transition-state theory on rev-vdW-DF2//r²SCAN+rVV10 run on a-SiO2 at a surface coverage of 4.1 OH/nm², reaction O-H* + O-Ga(OH)2* → (O)2Ga(OH)* + H2O (condensation; following O-H* + GaMe3 → O-GaMe2* + CH4 and then O-GaMe2* + H2O → O-GaMe(OH)* + CH4 and then O-GaMe(OH)* + H2O → O-Ga(OH)2* + CH4; the grafted Ga is bonded to one O and one OH of the surface), lateral cell size 1.45 nm² (remark: not checked against measurements; one patch of a glass that a learned potential made; the products lie above the transition state) finished: log10 of the rate constant of crossing the barrier in s⁻¹ (100 °C) = 7.9, log10 of the rate constant of crossing the barrier in s⁻¹ (200 °C) = 8.9, log10 of the rate constant of crossing the barrier in s⁻¹ (300 °C) = 9.5, log10 of the rate constant of crossing the barrier in s⁻¹ (400 °C) = 9.9
r²SCAN ΔSCF on r²SCAN+rVV10 geometries run on fluorinated (001) surface of monoclinic HfO2 with a bridging F coverage of 7.6 nm⁻², C atom (bonded to H and 2 O) of intact adsorbed HCOOH, 0.95 nm⁻² coverage (remark: not checked against measurements; one of several forms of this termination; the surface is metastable, as it has a lower form; less sure, as electrons probably drifted into a level that the hole pulls down) finished: core-level C 1s binding-energy shift (relative to C bonded to H and 2 O in gaseous HCOOH) = -0.40 eV, final-state (screening) part of the C 1s shift (relative to C bonded to H and 2 O in gaseous HCOOH) = -1.69 eV